DFT results

Task: estimate the PBEsol result for ZrGeO4 in P2/c (remark: doubtful).
Answer: hole eff. mass (directional harmonic avg.) 2.540 m_0

Q: What does PBEsol give for ordered Hg0.5Zn0.5S in Cm, no. 8 (under uniaxial strain of +3% in the [010] direction, other dimensions fixed)?
A: The hole eff. mass (directional harmonic avg.) is 0.230 m_0, the strain energy Es is 5.576 meV atom⁻¹ and the σ (uniaxial, tension positive) is 2.739 GPa.

Task: estimate the mBJ result for Li2TeO3 in Cc (+1% biaxial strain in the (100) plane) (remark: doubtful).
Answer: hole eff. mass (directional harmonic avg.) 2.453 m_0

Task: estimate the PBE result for ordered Sn0.5Si0.5O2 in P21, no. 4 (remark: doubtful).
Answer: hole eff. mass (directional harmonic avg.) 5.896 m_0

Q: What does PBE give for β-Y2Si2O7 in C2/m, no. 12 (-1.6% isotropic strain within the (100) plane) (remark: doubtful)?
A: The hole eff. mass (directional harmonic avg.) is 2.086 m_0.

Q: What does PBEsol give for Pb2ZrSnSe6 in Cm, no. 8?
A: The hole eff. mass (directional harmonic avg.) is 0.789 m_0.

Task: estimate the PBE result for InAlP2 in F-43m.
Answer: hole eff. mass (directional harmonic avg.) 0.275 m_0

Q: What does r²SCAN give for Zr2N2S in P63/mmc (+0.75% shear strain between [1-100] and [11-20])?
A: The hole eff. mass (directional harmonic avg.) is 0.480 m_0, the strain energy Es is 0.168 meV atom⁻¹ and the shearing stress is 0.494 GPa.

Q: What does RPBE give for K2TaNbO6 in R3m, no. 160 (+3% isotropic strain within the (0001) plane) (remark: doubtful)?
A: The hole eff. mass (directional harmonic avg.) is 1.729 m_0.

Q: What does r²SCAN give for NaLaTi2O6 in Pmm2, no. 25 (pressure: 7.5 GPa) (remark: doubtful)?
A: The hole eff. mass (directional harmonic avg.) is 1.180 m_0.

Task: estimate the TPSS result for CaPbTe2 in P4/mmm (+1.6% biaxial strain in the (001) plane).
Answer: hole eff. mass (directional harmonic avg.) 0.186 m_0, strain energy Es 4.907 meV atom⁻¹ and half-trace of the in-plane stress tensor (compression negative) 1.532 GPa

Q: What does LDA give for Ge2Sc2Te5 in P-3m1, no. 164 (under uniaxial strain of +3% in the [1-100] direction, other dimensions fixed)?
A: The hole eff. mass (directional harmonic avg.) is 0.572 m_0, the strain energy Es is 6.428 meV atom⁻¹ and the σ (uniaxial, tension positive) is 2.457 GPa.

Q: What does PBE give for Ba2PbHf3O9 in P4/mmm (remark: doubtful)?
A: The hole eff. mass (directional harmonic avg.) is 1.661 m_0.

Q: What does PBEsol give for Cd4CCl4 in I4/mmm, no. 139?
A: The hole eff. mass (directional harmonic avg.) is 1.265 m_0.

Task: estimate the GLLB-SC result for Pb2AlBiO6 in Fm-3m (at 8 GPa) (remark: doubtful: the differences between the cells may be largely numerical noise or rounding).
Answer: hole eff. mass (directional harmonic avg.) 0.679 m_0

Q: What does GLLB-SC give for a 2D sheet of SnSSe (-2.4% uniaxial strain along the shortest lattice vector)?
A: The hole eff. mass (directional harmonic avg.) is 0.369 m_0.